DFT results

monoclinic Bi2Sb (space group C2/m, #12), uniaxial strain ε = -1% along [001] / DFT-PBEsol (remark: doubtful) / N(E) within ~0.2 eV of E_F: 0.105 states/eV per atom
hexagonal ordered W0.5Mo0.5SeTe (space group P-6m2, #187), +2.4% isotropic strain within the (0001) plane / DFT (LDA) (remark: doubtful: the gap is so narrow that the bands may be inverted) / CBM effective mass: 0.61 m0
Sr2HfSnN4 (space group C2/m) / DFT-r2SCAN / calculated E_g^dir: 1.814 eV
orthorhombic CrGeO4 (space group Cmmm, #65) / DFT-PBEsol / largest on-site spin moment: 2.053 μ_B
hexagonal Ga3NSe3 (space group P-62m, #189) / PET-OMat-S+D3(BJ) (machine-learned potential) / atomic volume: 27.5 Å³/atom
cubic PTe3Y4 (space group Pm-3m, #221) / PET-MAD-S 1.6 (machine-learned potential) / modulus of rigidity (Hill average): 27.26 GPa / modulus of elasticity (Hill average): 71.85 GPa / elastic modulus C11: 159.7 GPa / elastic modulus C12: 18.68 GPa / elastic modulus C44: 12.60 GPa
wurtzite CdS, +2% isotropic strain within the (0001) plane / DFT (LDA) / minimum optical phonon frequency ω_min at the Γ point (imaginary modes negative): 41.71 1/cm
tetragonal ordered PbSr0.5Ca0.5Ti2O6 (space group I4/mmm, #139) / DFT (LDA) / calculated E_g^dir: 1.925 eV
orthorhombic ordered Cd0.75Mg0.25S (space group Cmmm, #65) / DFT-PBEsol / ΔE_f: -0.76 eV per atom
monoclinic S3Se2Sn6Te (space group P2/m, #10), constrained to the Pb6S3Se2Te lattice / DFT (LDA) / calculated band-gap energy: 0.00 eV
monoclinic Ga2O3, +2% isotropic strain within the (001) plane / GFN1-xTB (tight binding) / E(ε) − E(0): 6.851 meV/atom / average of the two in-plane principal stresses (tension taken as positive): 4.772 GPa
TiVO4 (space group Pc), +1% uniaxial strain along [001] / DFT-PBE / unit-cell edge length a: 5.506 Å / unit cell dimension b: 4.583 Å / unit-cell parameter c: 5.511 Å / crystal density: 4.307 g/cm^3 / average nearest-neighbor distance: 1.850 Å / minimum first-shell coordination distance d_min of V: 1.844 Å
alpha-H2Mg (space group P42/mnm, #136) / DFT (LDA) (remark: doubtful: it includes the strain energy of another functional's geometry) / ΔE_f: -0.31 eV per atom [measured: formation enthalpy = -75.3 kJ/mol (298.15 K)]
cubic CuPtTi (space group F-43m, #216) / DFT-PBEsol / crystal density: 10.69 g/cm^3 / average nearest-neighbor distance: 2.492 Å / unit-cell edge length a: 5.754 Å / mean distance d_avg of the 4 nearest atoms from the Ti site: 2.492 Å
LiYInP2 (space group Pmmm), on the lattice of LiYAgP2 / DFT-PBEsol / average nearest-neighbor distance: 2.490 Å / mean distance d_avg of the 8 nearest atoms from the In site: 2.662 Å
rhombohedral LuO3Sc (space group R32, #155) / DFT-r2SCAN (remark: doubtful) / hole effective mass (harmonic mean over directions): 1.419 m0
galena (PbS) (space group Fm-3m) / GW (G₀W₀@PBE) / calculated band-gap energy: 0.60 eV [measured: band gap = 0.41 eV (bulk)]
trigonal ordered W0.5Mo0.5N (space group P-3m1, #164), +1.2% isotropic strain within the (0001) plane / DFT-PBEsol / calculated band-gap energy: 0.00 eV
trigonal AsGeNZn (space group P3m1, #156) / DFT-PBE / ΔE_f: 0.32 eV per atom
trigonal ordered Cd0.5Zn0.5S (space group P3m1, #156), -1.2% isotropic strain within the (10-10) plane / DFT-r2SCAN / atomic volume: 22.1 Å³/atom
hcp Ta (space group P63/mmc, #194) / RPBE / N(E) within ~0.2 eV of E_F: 1.319 states/eV per atom / ⟨v_F⟩: 4.688 10⁵ m/s
tetragonal AsBiRb6 (space group P4/mmm, #123), under an applied pressure of 1.5 GPa / DFT-PBE / dilatation ΔV/V: -10.71 %
rhombohedral CHfNTi (space group R3m, #160), [1-100]–[0001] shear strain: +0.75% / DFT (LDA) / N(E) within ~0.2 eV of E_F: 0.300 states/eV per atom / ⟨v_F⟩: 6.610 10⁵ m/s
trigonal ordered Hf0.5Zr0.5S2 (space group P3m1, #156) / DFT-HSE06 / calculated band-gap energy: 1.76 eV